Simulation summary

H diffusion along the coincidence interface of Cu(111) with Al-terminated α-Al2O3(0001), matched at 13:4 surface cells, rotated by 13.9°, Al2O3 strained by -4.2% and -4.2%
functional: RPBE
remark: the same calculation in r2SCAN missed its lab check; an idealized interface; the cell's two interfaces act on each other across the thin layer
energy change on segregation from the lowest-energy site in bulk Cu (negative if energetically favourable): -0.68 eV

magnesium diffusion along the CSL heterointerface of Cu(111) and Ti(0001), domain matching at 4:3 surface unit cells, 30° twist, Ti carrying strains of -0.6% and -0.6%
functional: RPBE
remark: the same calculation in r2SCAN missed its lab check; an idealized interface
energy change on segregation from the lowest-energy site in bulk Cu (negative if energetically favourable): -0.06 eV

migration of Ta along a Σ3 [1-10](111) symmetric tilt grain boundary in fcc-Cu
functional: RPBE
remark: the same calculation in r2SCAN missed its lab check
energy change on segregation from the lowest-energy site in bulk Cu (negative if energetically favourable): -0.02 eV

Cl diffusion along the coincidence interface of Cu(111) with bcc Ta(110), domain matching at 14:10 surface unit cells, 10.2° twist, Ta carrying strains of 3.1% and -2.7%
functional: RPBE
remark: the same calculation in r2SCAN missed its lab check; an idealized interface
energy change on segregation from the lowest-energy site in bulk Cu (negative if energetically favourable): -1.20 eV

interphase-boundary diffusion of B along coincidence-matched Cu(111)/β-Si3N4(0001), commensurate 9:1 interface supercell, rotated 0°, Si3N4 strained -0.3%/-0.3%
functional: GGA-PBEsol
remark: the same calculation in r2SCAN missed its lab check; an idealized interface
energy change on segregation from the lowest-energy site in bulk Cu (negative if energetically favourable): -1.00 eV

diffusion of Ag along the Cu(111)–TaN(0001) coincidence boundary, with Ta-terminated WC-type TaN, commensurate 4:3 interface supercell, rotated 30°, TaN strained -0.6%/-0.6%
functional: RPBE
remark: the same calculation in r2SCAN missed its lab check; an idealized interface
energy change on segregation from the lowest-energy site in bulk Cu (negative if energetically favourable): -0.10 eV